Simulation summary

PET-OMAD-S (machine-learned potential) run on InCu₅ (100) [Cmmm], slab thickness = 3.8 Å finished: surface energy γ = 1.44 J/m^2
DFT-PBEsol run on TlCs₂Cl₅ (100) [I4mm], slab thickness = 19.3 Å finished: surface energy γ = 0.09 J/m^2